Simulation summary

When Zr2VIr3 (space group P63/mmc, hexagonal) is calculated with r2SCAN, the average imaginary part of the interband relative permittivity (800–2500 nm) is 39.
When Sr2Rh12P7 (space group P-3, trigonal) is calculated with r2SCAN, the average imaginary part of the interband relative permittivity (800–2500 nm) is 32.
When Zr3Zn4Sn2 (space group C2/m, monoclinic) is calculated with r2SCAN, the average imaginary part of the interband relative permittivity (800–2500 nm) is 33.
We ran r2SCAN on CaScZn10 (space group Pmmm, orthorhombic) and found that its average imaginary part of the interband relative permittivity (800–2500 nm) is 27.
When ThTc4Ge2 (space group Cmmm, orthorhombic) is calculated with r2SCAN, the average imaginary part of the interband relative permittivity (800–2500 nm) is 24.
We ran r2SCAN on Ca2YSnO (space group P4/mmm, tetragonal) and found that its average imaginary part of the interband relative permittivity (800–2500 nm) is 12.
We ran r2SCAN on LaIr2B2C (space group I4/mmm, tetragonal) and found that its average imaginary part of the interband relative permittivity (800–2500 nm) is 24.
We ran r2SCAN on Co2CuGa3 (space group P4/mmm, tetragonal) and found that its average imaginary part of the interband relative permittivity (800–2500 nm) is 30.
We ran r2SCAN on SrHgPb (space group P63mc, hexagonal) and found that its average imaginary part of the interband relative permittivity (800–2500 nm) is 21.
We ran r2SCAN on CeRu2P2 (space group I4/mmm, tetragonal) and found that its average imaginary part of the interband relative permittivity (800–2500 nm) is 28.
When Pt3Zn (space group Cmmm, orthorhombic) is calculated with r2SCAN, the average imaginary part of the interband relative permittivity (800–2500 nm) is 38.
When Y5As4S (space group I4/m) is calculated with r2SCAN, the average imaginary part of the interband relative permittivity (800–2500 nm) is 0.55.
When Sr2CaRh4Sb3 (space group P-4m2, tetragonal) is calculated with r2SCAN, the average imaginary part of the interband relative permittivity (800–2500 nm) is 27.
When Ti4MoRh3 (space group I4/mmm, tetragonal) is calculated with r2SCAN, the average imaginary part of the interband relative permittivity (800–2500 nm) is 38.
When BaLaPd2In4 (space group Amm2, orthorhombic) is calculated with r2SCAN, the average imaginary part of the interband relative permittivity (800–2500 nm) is 32.
We ran r2SCAN on Y2Ir4GaSn3 (space group P-4m2, tetragonal) and found that its average imaginary part of the interband relative permittivity (800–2500 nm) is 31.
When Hf3Cu2Ge3 (space group Cmcm, orthorhombic) is calculated with r2SCAN, the average imaginary part of the interband relative permittivity (800–2500 nm) is 29.
When Sc2CuAg (space group P4/mmm, tetragonal) is calculated with r2SCAN, the average imaginary part of the interband relative permittivity (800–2500 nm) is 18.
We ran r2SCAN on PtSi2 (space group Pnnm, orthorhombic) and found that its average imaginary part of the interband relative permittivity (800–2500 nm) is 16.
We ran r2SCAN on LaRuIn (space group C2/m) and found that its average imaginary part of the interband relative permittivity (800–2500 nm) is 36.
When NbMn3Rh4 (space group P4/mmm) is calculated with r2SCAN, the average imaginary part of the interband relative permittivity (800–2500 nm) is 39.
When Pd6AgZn2 (space group Fmmm, orthorhombic) is calculated with r2SCAN, the average imaginary part of the interband relative permittivity (800–2500 nm) is 24.
We ran r2SCAN on Y2IrPt3Si4 (space group P-4m2, tetragonal) and found that its average imaginary part of the interband relative permittivity (800–2500 nm) is 18.
When CaPdGe3 (space group P2/m, monoclinic) is calculated with r2SCAN, the average imaginary part of the interband relative permittivity (800–2500 nm) is 25.
When Hf4NiN2 (space group Cmcm) is calculated with r2SCAN, the average imaginary part of the interband relative permittivity (800–2500 nm) is 29.
When ScZr3Pt2 (space group Pmc21, orthorhombic) is calculated with r2SCAN, the average imaginary part of the interband relative permittivity (800–2500 nm) is 32.
We ran r2SCAN on AmZnSbO (space group P4/nmm) and found that its average imaginary part of the interband relative permittivity (800–2500 nm) is 11.
We ran r2SCAN on La3Mg4Ga4 (space group Immm) and found that its average imaginary part of the interband relative permittivity (800–2500 nm) is 28.
We ran r2SCAN on Ir3Bi2S2 (space group C2/m) and found that its average imaginary part of the interband relative permittivity (800–2500 nm) is 20.
We ran r²SCAN+rVV10 on La5PdSe4 (space group I4/mmm) and found that its average imaginary part of the interband relative permittivity (800–2500 nm) is 21.
When Y4C (space group P-3m1, trigonal) is calculated with r2SCAN, the average imaginary part of the interband relative permittivity (800–2500 nm) is 17.
We ran r2SCAN on LiCeGe2 (space group Pnma, orthorhombic) and found that its average imaginary part of the interband relative permittivity (800–2500 nm) is 19.